Computed values

Hf2Ag (space group I4/mmm), (001) surface, sites: 1
functional: RPA, on RPBE's structures
adsorption energy of F in the RPA: -1.77 eV

(10-14) ZrTiN2 surface (space group R-3m), sites: 1
functional: RPA, on RPBE's structures
adsorption energy of F in the RPA: -2.12 eV